First-principles data

HF + O=C(O)C(Cl)(Cl)Cl (240 °C, 20000 Pa) by PySCF (B3LYP, small basis) (remark: the pressure is the additive's, beside 1,000 Pa of HF) -> energy of the helper-mediated transition state (TS) on nitride -0.42 eV, fractional contribution of the additive to the nitride etch rate 0.83, TS energy of the additive-assisted pathway on oxide 0.03 eV, log₁₀(nitride etch rate, nm/min) -1.53, log₁₀ of the nitride selectivity S_nitride 2.62
methoxysilane MeOSiMe(t-Bu)2 at 200 °C by B3LYP-D3(BJ) energies with OrbMol vibrations in transition-state theory and a hole-coating simulation -> base-10 logarithm of the coverage fraction on the slower surface -6.06